First-principles data

compound	symmetry	method	remark	result
K3Cr2HfSe6	C2/m	r2SCAN+rVV10	-	occupied Se 4p band centre relative to E_F -3.70 eV
C14H15BrO4S	No. 2	r2SCAN+rVV10	-	m_e* (DOS) 7.7 mₑ; N_C (300 K) 5.4e+20 cm⁻³; ΔE to next CB 0.01 eV; m_h* 6.9 mₑ; density of states effective mass of holes 5.9 mₑ; effective density of states at the valence band edge at 300 K 3.6e+20 cm⁻³
Al8Fe4Eu	No. 139	r2SCAN meta-GGA	metallic, and in good metals electrons carry most of the heat	K/μ 1.29; longitudinal wave speed c_L 6.49 km/s; speed of sound (transverse waves) 4.01 km/s; average speed of sound 4.42 km/s; Debye temperature 535 K; lower limit of lattice thermal conductivity 1.3 W m-1 K-1
UTl2Br2Cl4	No. 12	r2SCAN+U	-	average volume per atom 33.2 Å3/atom
LaBaLiBr6	No. 163	r2SCAN+rVV10	-	ΔH_f -2.17 eV atom⁻¹
Sn4PtRh3Sr2	No. 115	r2SCAN meta-GGA	-	real permittivity ε′ at 633 nm -6.5; imaginary part of the dielectric function at 633 nm 11
C10H8N2O7P2Sn3	No. 2	r2SCAN+rVV10	-	calculated E_g^dir (with SOC) 2.16 eV
CoTiLiSi	No. 216	r2SCAN with spin–orbit coupling	-	energy separation of the spin-split valence bands 0.00 meV; conduction band spin-splitting energy 0.00 meV
Ru4CrV5	No. 123	r2SCAN meta-GGA	-	C11 362 GPa; C12 126 GPa; C13 142 GPa; C33 388 GPa; C44 95.8 GPa; C66 103 GPa
VTaNa2Se4	No. 187	r2SCAN meta-GGA	-	ΔH_f -1.09 eV atom⁻¹
Y10NiAl3	P63/mmc	r2SCAN meta-GGA	-	on-site magnetic moment m_Ni -0.03 μB; on-site magnetic moment m_Al 0.03 μB
AlAg2MgLa	No. 119	r2SCAN meta-GGA	-	nearest-neighbour Ag–Al distance 2.70 Å; nearest-neighbour Mg–Ag distance 2.70 Å; nearest-neighbour La–Ag distance 3.38 Å
Zn3La2	No. 43	r2SCAN meta-GGA	-	unscreened Drude plasma energy 2.44 eV; unscreened plasma energy (minimum over polarisation directions) 2.12 eV; lowest plasmon energy ħω_pl 11.73 eV; localized surface plasmon resonance quality factor −ε_1/ε_2 at 633 nm 0.50; solar absorptance of an opaque sample 33 %; luminous transmittance T_lum for a 10 nm thin film 24 %
BiYTl2Se4	No. 10	r2SCAN+rVV10	-	average Bader volume of Tl 30.5 Å^3; average Bader volume of Y 15.5 Å^3; average Bader volume of Bi 23.6 Å^3; average Bader volume of Se 33.1 Å^3
YPbTlCl6	No. 163	r2SCAN+rVV10	-	CBM effective mass 2.00 mₑ
IrNb2Si2	No. 12	r2SCAN meta-GGA	-	average Bader volume of Nb 14.6 Å^3; average Bader volume of Ir 20.7 Å^3; average Bader volume of Si 13.3 Å^3